(CH3)2NNH2(a) → CH3N(CH2)NH2(a) + H(a) on the Rh(111) surface with a preadsorbed chlorine density of 6.0 atoms/nm², 1.01 nm² surface supercell
functional: optB88-vdW//rev-vdW-DF2
remark: the same calculation in rev-vdW-DF2 missed its lab check on clean surfaces' barriers; any barrier to entering the layer is left out
transition-state level on the energy profile, with the gas-phase reactant as zero: -0.90 eV

reaction Cu(hfac)(cod)* → Cu(cyclo[CH2CH2CHCHCH2CHCHCH])(hfac)* + H* on Al-terminated θ-CuAl2(001) precovered with 1.6 hfac per nm², 1.83 nm² cell, cod: 1,5-cyclooctadiene, hfac: hexafluoroacetylacetonate
functional: RPBE//rev-vdW-DF2
remark: the barrier may be far too high, as the path may not begin at the reactant's lowest pose; the surface itself rearranges; the layer rearranges into a higher form than its reference, and a lower one may exist; the barrier may be too low, as DFT didn't follow the whole path
transition-state level on the energy profile, with the gas-phase reactant as zero: 2.01 eV

reaction Ir(MeCp)(chd)* → Ir(cyclo[C(CH2)CHCHCHCH])(chd)* + H* on Ir(211) precovered with 5.5 H per nm², 1.82 nm² cell, chd: 1,3-cyclohexadiene
functional: r²SCAN+rVV10//rev-vdW-DF2
remark: the same calculation in rev-vdW-DF2 missed its lab check on clean surfaces' barriers
transition-state level on the energy profile, with the gas-phase reactant as zero: -3.72 eV

Si2Cl6* → 2 SiCl3* on mixed Ni/Si-terminated NiSi(111) with 2.6 PF3/nm² preadsorbed, 1.16 nm² surface supercell
functional: RPBE//rev-vdW-DF2
remark: only an estimate, as no saddle converged; further bonds break past the saddle
transition-state level on the energy profile, with the gas-phase reactant as zero: 3.44 eV